DFT results

HSE06 predicts that a Sb-on-Se substitution in a sheet of WNb2S4Se2 (1 of 8 replaced) (remark: doubtful: it includes the strain energy of another functional's geometry) has a substitution energy of 1.53 eV.
DD-RSH-CAM predicts that Mg2TeO5 (C2/c) has a computed widest gap near the Fermi level of 6.690 eV and a computed gap between filled and empty levels of 6.690 eV.
LDA gives a Pb-on-Ag substitution in Al7AgCa2 (P4mm) (1 of 4 replaced) (remark: doubtful: it includes the strain energy of another functional's geometry) a substitution energy of 1.10 eV.
rVV10 gives a sheet of WTe2 (P-6m2) (1 layer) a computed smallest direct gap of 1.023 eV.
vdW-DF predicts that a freestanding sheet of ordered HfS0.2Se1.8 (Cm) (number of layers: 2) has a computed band gap of 0.74 eV.
rev-vdW-DF2 gives HfZr2NbS8 (C2/m) a density of states within about 0.4 eV of the Fermi level of 0.322 states/eV per atom.
r2SCAN predicts that a Sn-on-In substitution (next to 1 In and 3 S) in GaIn3SeS3 (Pm) (1 of 12 replaced) has a lattice constant a of 4.639 Å, a lattice constant b of 3.921 Å, a lattice constant c of 10.72 Å, a mean distance from the doped site to its 4 nearest neighbours of 2.662 Å and a change in volume per atom of -1.488 %.
PBEsol gives ZnCdSSe(010) surface (Pm) (14.1 Å slab) a surface energy of 0.32 J/m2.
BLYP predicts that SrGeV2O8(110) surface (C2/m) (9.2 Å slab) has an electron affinity of 5.42 eV.
BLYP gives In8Y2LaCa (R3m) (remark: doubtful: it includes the strain energy of another functional's geometry) an energy of formation of -0.24 eV/atom.
HSE06 predicts that Zn2Sr (P6/mmm) has a computed band gap of 0.00 eV.
PBEsol gives a neutral N vacancy defect (next to 6 Ta) in MoTa2N3 (P-6m2) (supercell size: 24 atoms, reference: pure elements) a defect formation energy of 4.31 eV.
HSE12 gives YScO3 (Pnma) a computed smallest direct gap of 6.940 eV.
r2SCAN+SOC gives Al2Ni2Sc (P4/nmm) a density of states within about 0.4 eV of the Fermi level of 0.627 states/eV per atom.
PBEsol gives ScSrSb (I4/mmm) a density of states within about 0.4 eV of the Fermi level of 1.130 states/eV per atom.
HSE06 predicts that a (110) surface slab of ZnNiY2 (t ≈ 10 Å, outermost Y atoms replaced with Cu) has a computed band gap of 0.00 eV.